Calculated properties

formula & space group & case & functional & remark & result \\
\hline
Hf3In4 & P4/mbm & (110) surface, 14.3 Å film & HSE06 & doubtful: it includes the strain energy of another functional's geometry & surface formation energy 1.11 J m⁻² \\
MgFeRhPt & F-43m & (110) surface, 8.6 Å film & HISS & doubtful: the cells may be in different spin or electronic states, so their differences needn't come from the stated change & workfunction 4.14 eV \\